## first transition state in the aqueous cleavage of the Ta-O bond of TaO(OH)2-OTaO(OH)2 (a cluster model of Ta2O5) by acetic acid, 3 further explicit waters, etchant at 1 mol/L, a path on which the metal first binds the new group; at this point: Ta-O forms
ωB97M-V/SMD//B3LYP-D4 results
Wiberg index of the scissile Ta–O bond to the leaving group: 0.87
IAO partial charge of the central Ta: 1.97 e
partial charge on the leaving oxygen from intrinsic atomic orbital analysis: -0.81 e
WBI(Ta–O, forming): 0.04

## TS2 of the aqueous TaO(OH)2-OTaO(OH)2 + Cl⁻ reaction (Ta–O cleavage, cluster model of Ta2O5), 3 further explicit waters, etchant at 1 mol/L, a path on which the metal first binds the new group; at this point: Ta-O breaks
ωB97M-V/SMD//B3LYP-D4 results
Wiberg index of the scissile Ta–O bond to the leaving group: 0.03
IAO partial charge of the central Ta: 1.84 e
partial charge on the leaving oxygen from intrinsic atomic orbital analysis: -0.87 e

## first transition structure for scission of the Ta-O bond of TaO(OH)2-OTaO(OH)2, a molecular model of Ta2O5, by the Cl⁻ ion in water, 3 further explicit waters, etchant at 1 mol/L, a path on which the metal first binds the new group; at this point: Ta-Cl forms
ωB97M-V/SMD//B3LYP-D4 results
Wiberg index of the scissile Ta–O bond to the leaving group: 0.46
IAO partial charge of the central Ta: 1.93 e
partial charge on the leaving oxygen from intrinsic atomic orbital analysis: -0.80 e
WBI(Ta–Cl, forming): 0.08

## fourth intermediate in the aqueous cleavage of the Ta-O bond of TaO(OH)2-OTaO(OH)2 (a cluster model of Ta2O5) by two HF, 3 further explicit waters, etchant at 1 mol/L, its parts already together, a path on which the metal first binds the new group; at this point: with the bond whole and a new group other than water on the metal
ωB97M-V/SMD//B3LYP-D4 results
Wiberg index of the scissile Ta–O bond to the leaving group: 0.46
IAO partial charge of the central Ta: 2.07 e
partial charge on the leaving oxygen from intrinsic atomic orbital analysis: -0.81 e

## TaO(OH)2-OTaO(OH)2(aq), reactant, before attack at the bond written as a dash
ωB97M-V/SMD//B3LYP-D4 results
Wiberg index of the scissile Ta–O bond to the leaving group: 0.86
IAO partial charge of the central Ta: 2.02 e
partial charge on the leaving oxygen from intrinsic atomic orbital analysis: -0.82 e
HOMO energy level (E_HOMO): -11.182 eV
lowest unoccupied molecular orbital (LUMO) energy (state may be diffuse): 0.544 eV

## second intermediate in the aqueous cleavage of the Ta-O bond of TaO(OH)2-OTaO(OH)2 (a cluster model of Ta2O5) by HF2⁻ with NH4⁺, 3 further explicit waters, etchant at 1 mol/L, its parts already together, a path on which the metal first binds the new group; at this point: with the bond whole and a new group other than water on the metal
ωB97M-V/SMD//B3LYP-D4 results
Wiberg index of the scissile Ta–O bond to the leaving group: 0.97
IAO partial charge of the central Ta: 2.04 e
partial charge on the leaving oxygen from intrinsic atomic orbital analysis: -0.81 e